Formula & Symmetry & Case & Theory & Remark & Result \\
\hline
ZrC & Fm$\bar{3}$m & K dissolved, chemical-potential range limited by precipitation of the pure elements or by vacancies forming spontaneously, without other compounds as competing phases & PBEsol on r²SCAN geometries & the same calculation in r2SCAN missed its lab check; this route is in doubt & equilibrium E$_a$ for Zr-vacancy-assisted diffusion from the ground-state site, Zr-rich 7.94 eV; C-rich equilibrium activation enthalpy of diffusion via V_Zr, with its most stable site as the zero of energy 6.97 eV \\
ZrSi$_2$ & Cmcm & Mo dissolved, chemical-potential range limited by precipitation of the pure elements or by vacancies forming spontaneously, without other compounds as competing phases & r²SCAN & this method missed its lab check; this route is in doubt & equilibrium E$_a$ for Zr-vacancy-assisted diffusion from the ground-state site, Zr-rich 8.36 eV; Si-rich equilibrium activation enthalpy of diffusion via V_Zr, with its most stable site as the zero of energy 5.87 eV \\